Calculations on a (001)-oriented surface of Li<sub>5</sub>Te<sub>4</sub>I [I4/mmm, tetragonal] with r²SCAN+rVV10 (remark: perhaps lowered by a distortion) yield a surface energy per unit area of 0.2 J/m2.
Calculations on Hf<sub>4</sub>Si<sub>3</sub>AsTe<sub>4</sub> [P-42m, tetragonal] with phonons alone in r²SCAN, at 300 K yield an electron mean free path λ at room temperature (r2SCAN) of 18.5 nm.